DFT results

the aqueous cleavage of the In-O bond of [In(OH)3-OSi(OH)3]⁻ (a cluster model of a silicate of In) by F⁻ (1 M etchant, 3 more waters treated explicitly, bond from the metal to the incoming group forms first) was studied in ωB97M-V/SMD//B3LYP-D4 (remark: this method missed its lab check; continuum solvation is poor at so high a charge; includes the metal's uptake of water; the metal may hold too few waters; forms with a further bridge, which can be much lower, were left out), where its E<sub>elec</sub>(RC) rel. to isolated reactants equals -76.9 kJ/mol, its electronic energy of the first transition state (In-F bond formation) relative to the separated reactants equals -57.7 kJ/mol, its electronic energy change from the separated reactants to the first intermediate (metal bearing a new group other than water, bond still intact) equals -81.2 kJ/mol, its electronic energy of TS2 (2 H transfers) relative to the separated reactants equals -34.8 kJ/mol, its electronic energy of the second intermediate (bond intact, new non-water ligand on the metal) relative to separated reactants equals -51.4 kJ/mol and its third-step (In–O bond scission) transition-state electronic energy relative to the reactants at infinite separation equals -47.8 kJ/mol.
Within LAK, interstitial O in a stack of amorphous Ta2O5 between TiN(001) electrodes (1.9 Å from the electrode's outer plane at interface 2, 8.6×10¹³ per cm²) (remark: one site in one model) is found to have a change in the electrode's Bader electron count caused by the defect of -0.75 and a QTAIM atomic charge of O of -1.25 e.
Interstitial Fe in zinc-blende SiGe [F-43m] (an ordered alloy, in its lowest form at each charge) was studied in DD-r²SCAN (remark: not checked against measurements), where its relaxation volume in charge state 0 equals 2.4 Å^3, its slope of the defect formation energy versus biaxial strain in the (001) plane (tensile positive) for charge state 0 equals -17 meV/% and its strain derivative of the defect formation energy under uniaxial tension along [110], charge state 0 equals -8 meV/%.
Within PBE0-D3(BJ)//ωB97X-D3(BJ), the gas-phase dissociative ionization e⁻ + RuCpCl(CO) → RuCp(CO) + Cl⁺ + 2 e⁻ (remark: not checked against measurements) is found to have a 0 K thermochemical threshold energy of 17.01 eV.
Within r²SCAN, interstitial H in TaN (tantalum nitride) [P-6m2] (energetically preferred site, H with 3 Ta and 6 N neighbors) is found to have a q<sub>Bader</sub>(H) of -0.46 e and a hydrogen atomic volume V from Bader partitioning of 3.3 Å^3.
Within HSE06 on r²SCAN+rVV10 geometries, Ba-doped monoclinic Hf<sub>0.5</sub>Zr<sub>0.5</sub>O<sub>2</sub> (P21/c) with Ba on 6.25% of cation sites and charge-compensating vacancies on 3.12% of O sites (polar-phase (111) in-plane lattice, ε<sub>∥</sub> = +2%, this phase in its lowest-energy epitaxial orientation, single quasirandom Hf<sub>15</sub>Zr<sub>15</sub>Ba<sub>2</sub>O<sub>62</sub> supercell) (remark: not checked against measurements) is found to have a calculated band gap (counting any defect levels) of 5.44 eV.
The reaction SnCl4 → SnCl3* + Cl* on a-HfO<sub>2</sub> (6.7 OH/nm²) (1.19 nm² supercell, gas pressure 10 Pa) was studied in transition-state theory on rev-vdW-DF2//r²SCAN+rVV10 (remark: this method missed its lab check on sticking probabilities; one patch of a glass that a learned potential made), where its log10 of the first-order rate constant for reaction of the adsorbed species, in s⁻¹, at 250 °C equals 4.0.
the reaction RhCl(PF3)2(g) + 1/2 H2O2(g) → Rh(s) + 2 PF3(g) + 1/2 O2(g) + HCl(g) was studied in CCSD(T) with measured sublimation enthalpies, where its change in enthalpy on reaction, ΔH, at 298 K equals 0.42 eV.
the gas-phase ion-pair formation e⁻ + BBr3(CO) → BBr3⁻ + CO⁺ + e⁻ was studied in B2GP-PLYP-D3(BJ)//ωB97X-D3(BJ) (remark: not checked against measurements), where its 0 K thermochemical threshold energy equals 13.24 eV.
dissociation of adsorbed SiF<sub>4</sub> into SiF<sub>3</sub>* and F* on Si-terminated t-WSi<sub>2</sub>(112) (tetragonal) was studied in r²SCAN+rVV10//rev-vdW-DF2 (remark: not checked against measurements), where its surface reaction energy ΔE, each adsorbate in its own cell equals -1.12 eV.
a substitutional fluorine impurity (F_O) in amorphous In-Ga-Zn-O of composition In:Ga:Zn = 3:1:2 (for E<sub>F</sub> at the conduction band minimum and ½F<sub>2</sub> and ½O<sub>2</sub> reservoirs, at the oxygen site formerly bound to indium at 2.09, 2.10 and 2.15 Å) was studied in HISS (remark: a learned potential made the glass; not checked against measurements; one site in one model; in a larger cell the conduction band may take its electrons; includes a lasting rearrangement of the glass), where its energy of formation for charge state -1 equals 0.15 eV.
the splitting of SiBrCH<sub>3</sub>* into CH<sub>3</sub>* and SiBr* on the tetragonal MoSi<sub>2</sub>(112) surface with silicon as the outermost layer was studied in rev-vdW-DF2 (remark: the surface itself rearranges), where its length of the breaking C-Si bond in the transition state equals 2.14 Å, its imaginary frequency of the transition state (magnitude, rigid slab) equals 147 cm-1, its Q<sub>ads</sub>^TS (Bader, net) equals -0.33 e and its zero-point energy correction to the forward activation energy equals -0.05 eV.